crystal	space group	theory	remark	result	experiment
cadmium oxide CdO	P63mc	SevenNet-l3i5 (machine-learned potential)	-	c44 17.80 GPa; Poisson's ratio ν_H in the Hill approximation 0.406; polycrystalline longitudinal sound velocity 4.511 km/s; shear sound speed (polycrystalline) 1.793 km/s; Debye temperature from elastic constants 234.6 K	CdO (NaCl structure, Fm-3m): Debye temperature 255 K (diffraction, divalent-ion scattering factors, X-ray Debye-Waller factors)
Hg2Mg4Se3Te3	P3m1	PET-MAD-S 1.6 (machine-learned potential)	-	c44 12.07 GPa; Poisson's ratio ν_H in the Hill approximation 0.349; polycrystalline longitudinal sound velocity 3.462 km/s; shear sound speed (polycrystalline) 1.667 km/s; Debye temperature from elastic constants 178.1 K	-
mercury sulfide HgS	P63mc	PET-OMat-S (machine-learned potential)	-	c44 14.28 GPa; Poisson's ratio ν_H in the Hill approximation 0.344; polycrystalline longitudinal sound velocity 3.125 km/s; shear sound speed (polycrystalline) 1.523 km/s; Debye temperature from elastic constants 169.8 K	HgS (cinnabar, P3121): longitudinal speed of sound 2.4 km/s, transverse speed of sound 1.27 km/s; HgS (phase not stated): Debye temperature 152 K (calorimetric, extrapolated to 0 K)
yttrium aluminum oxide YAlO3	R-3c	MACE-MPA-0+D3(BJ) (machine-learned potential)	doubtful: the cell is unstable against strain in DFT	c44 121.8 GPa	-